Calculated properties

compound & symmetry & system & theory & remark & result \\
\hline
InAlTeO$_{6}$ & P312 & - & r2SCAN & - & volume 11.1 Å³/atom \\
Pd3Tl & I4/mmm & - & PBE & - & volume 17.0 Å³/atom \\
Sc$_{3}$Cu$_{4}$Ge$_{4}$ & Immm & (110) face & r2SCAN & on (110), with the saddle 0.15 eV below the gas & DFT-r2SCAN reaction barrier for NH$_{3}$ dissociation starting from the free molecule and clean surface 0.00 eV \\
ScIrBi & I4mm & - & r2SCAN+rVV10 & - & magnetic moment per atom 0.02 μ_B/atom \\
Na$_{3}$MoO$_{4}$Br & P4/nmm & - & r2SCAN+U & - & mass per unit volume 3.33 g/cm³; E$_{hull}$ (compound itself excluded from the hull) 23 meV atom⁻¹ \\
Cs8Sb2O9 & P-1 & - & PBE & - & enthalpy of formation -1.44 eV per atom \\
CsWPt$_{5}$Tl$_{2}$ & P4/mmm & - & r2SCAN+rVV10 & - & magnetic moment per atom 0.00 μ_B/atom \\
NaOH & Pbcm & - & r2SCAN & - & magnetic moment per atom 0.00 μ_B/atom \\
NaYCdF$_{6}$ & P3 & - & r2SCAN+rVV10 & - & mass per unit volume 5.29 g/cm³; E$_{hull}$ (compound itself excluded from the hull) -4 meV atom⁻¹; E$_{coh}$ 4.90 eV per atom \\
AcAuZn & P63/mmc & - & r2SCAN & - & computed bandgap 0.00 eV \\
B$_{4}$O$_{5}$S & P1 & - & r2SCAN+D4 & - & enthalpy of formation -2.19 eV per atom \\
Li$_{3}$YSb$_{2}$ & P-3m1 & - & r2SCAN & - & mass per unit volume 4.58 g/cm³; E$_{coh}$ 3.30 eV per atom \\